Task: estimate the MACE-MPA-0 (machine-learned potential) result for Ag$_{3}$InGa$_{2}$O$_{6}$ (space group No. 12).
Answer: cell volume per atom 13.4 Å³/atom

Task: estimate the HSE06 result for Cu$_{2}$AlBS$_{4}$ (space group No. 82) ((001)-plane biaxial strain: +1.6%).
Answer: cell volume per atom 16.6 Å³/atom

Task: estimate the GFN1-xTB (tight binding) result for InGaAlAs$_{3}$ (space group No. 9).
Answer: cell volume per atom 23.5 Å³/atom

Q: What does PBEsol give for Fe3Se (space group Cmcm)?
A: The cell volume per atom is 12.1 Å³/atom.

Task: estimate the PET-OMat-S (machine-learned potential) result for InAl2GaP2Bi2 (space group Amm2).
Answer: cell volume per atom 28.0 Å³/atom

Q: What does LDA give for In$_{2}$Al$_{3}$Sb$_{5}$ (space group No. 119)?
A: The cell volume per atom is 30.3 Å³/atom.

Task: estimate the PBEsol+D3(BJ) result for HgCd$_{3}$SeTe$_{3}$ (space group No. 156).
Answer: cell volume per atom 31.4 Å³/atom

Task: estimate the r2SCAN result for Ga$_{2}$AlN$_{2}$As (space group No. 156) (at a pressure of 4 GPa).
Answer: cell volume per atom 13.9 Å³/atom